| compound | system | theory | calculated smallest valence-to-conduction band gap at the same k-point [eV] |
|---|---|---|---|
| ordered AlSe₀.₇₅S₀.₂₅ | ultrathin sheet | HSE06@PBE | 2.895 |